Computed values

SnF4(001) surface, top Sn atom (originally bonded to 6 F) carrying 3 NH2 (the surface has 3 F fewer), 1.65 nm² cell | r2SCAN+rVV10 | Bader partial charge on the tin atom: 2.59 e | Σq_Bader over the ligands: -1.29 e | displacement of the Sn atom away from the surface: 0.27 Å | bond length from the Sn atom to its nearest bonded surface atom: 2.12 Å | number of surface atoms still bonded to the Sn atom: 1